[HSE] KO₂Sc (I4̄2d): calculated band gap = 5.28 eV
[r²SCAN+rVV10] HgThSe4 (P-1): net magnetic moment = 0.00 μB/atom
[r²SCAN] (110)-oriented gamma-cuprous bromide surface: ionization energy = 5.17 eV
[r²SCAN] 3C-gallium(III) phosphide: electronic permittivity by r2SCAN = 9.37; vs observed: electronic permittivity 9.11 (zincblende, 300 K, derived from refractive index data)
[r²SCAN] In2NbO5 (P2/c): volume = 13.4 Å³/atom
[r²SCAN+U] alpha-nickel diphosphate: formation energy = -2.10 eV/atom
[r²SCAN+rVV10] La2SbO5 (Pc): volume = 14.5 Å³/atom
[r²SCAN+rVV10] CO₅Zn₃ (Cm), nonmagnetic calculation: calculated band gap = 1.96 eV
[r²SCAN+U] Fe₅O₁₁OsSr (P6₃mc): shear modulus = 62 GPa, Young's modulus = 162 GPa
[r²SCAN+rVV10] Ga₂O₅Se (Pbcm): volume = 13.7 Å³/atom
[r²SCAN+rVV10] Ba₆OSSi₂ (P2₁/c): formation energy = -1.30 eV/atom
[r²SCAN] MgCu2-type lanthanum dialuminide: shear modulus = 48 GPa, Young's modulus = 118 GPa